| formula | symmetry | case | functional | remark | result |
|---|---|---|---|---|---|
| SnZn2GeAs4 | I-4 | electron carriers | HSE06 + spin-orbit coupling | - | maximum PF/τ at 300 K 5.9 ×10¹⁰ W/(m K² s); maximum PF/τ at 600 K 22 ×10¹⁰ W/(m K² s); maximum PF/τ at 900 K 46 ×10¹⁰ W/(m K² s) |
| calcium oxide CaO2 | Pna21 | - | r²SCAN | The zero-point shift is larger than 1.5 eV, far beyond any that we have tested, so it's doubtful | thermal expansion contribution to the band gap temperature coefficient at 300 K -0.07 meV/K; implicit (lattice dilation) part of the zero-point bandgap correction -19 meV; band gap shift at 300 K due to zero-point and thermal lattice expansion -32 meV |
| CsBaVO4 | Pnma | - | r²SCAN | has imaginary modes | frequency of the most unstable phonon mode -39 1/cm; frequency of the highest phonon mode 895 1/cm; highest long-wavelength LO phonon frequency ωLO 895 1/cm |
| β-BiAgSe2 | - | - | HSE06 + spin-orbit coupling | - | carrier concentration n = p in the undoped material at 300 K 7.5e+15 cm^-3; carrier concentration n = p in the undoped material at 600 K 1.2e+18 cm^-3; carrier concentration n = p in the undoped material at 900 K 9.1e+18 cm^-3 |